Computed values

Within r²SCAN, monoclinic potassium neodymium tetraphosphate (KNdP₄O₁₂) (space group #15) is found to have a b-axis electron effective mass of 0.50 m_0, an electron m* at 10° relative to the a axis of 0.53 m_0 and an electron effective mass at 10° from the normal to the ab plane of 0.57 m_0.

orthorhombic Cu₂TlKBr₄ (space group #23) was studied in r2SCAN+rVV10, where its c-axis electron effective mass equals 2.3 m_0, its b-axis electron effective mass equals 2.5 m_0 and its electron effective mass along the a axis equals 3.4 m_0.